1. wurtzite GaN doped with 41.7% Er on the cation sites, stress-free, one quasi-random Ga28Er20N48 cell, single domain: DFT-r2SCAN (remark: not checked against measurements) stiffness coefficient C11 224 GPa, stiffness coefficient C12 121 GPa, stiffness coefficient C13 117 GPa, stiffness coefficient C33 192 GPa, stiffness coefficient C44 61 GPa